First-principles data

| formula | space group | case | method | remark | result |
|---|---|---|---|---|---|
| CdV2Se4 | C2/m | - | TM | - | density of states within about 0.2 eV of the Fermi level 0.515 states/eV per atom |
| Pb5Sn3 | P4/mmm | - | PBEsol | doubtful | density of states within about 0.2 eV of the Fermi level 0.400 states/eV per atom |
| NiAu8 | I4/mmm | uniaxial strain ε = +2% along [100] | BEEF-vdW | - | density of states within about 0.2 eV of the Fermi level 0.380 states/eV per atom |
| Y4Sb3Bi | Cmmm | - | HSE06 | - | density of states within about 0.2 eV of the Fermi level 0.084 states/eV per atom |
| KRuO3 | R-3 | - | LDA | doubtful: the average over energy may be far from the value at the Fermi level itself, and can even change the other way | density of states within about 0.2 eV of the Fermi level 0.492 states/eV per atom |
| NiSiP2 | P-4m2 | (001) plane strained biaxially by +1% | GAM | - | density of states within about 0.2 eV of the Fermi level 0.448 states/eV per atom; mean Fermi velocity 4.613 10⁵ m/s; energy relative to the unstrained cell 1.506 meV/atom; mean in-plane stress, positive in tension 1.319 GPa |
| TaNbCo2Al4 | P-4m2 | - | HSE06 | - | density of states within about 0.2 eV of the Fermi level 0.249 states/eV per atom |
| Pd2Pt6In | Imm2 | +1.5% biaxial strain in the (100) plane | r²SCAN | - | density of states within about 0.2 eV of the Fermi level 0.960 states/eV per atom; energy relative to the unstrained cell 3.629 meV/atom; mean in-plane stress, positive in tension 2.327 GPa |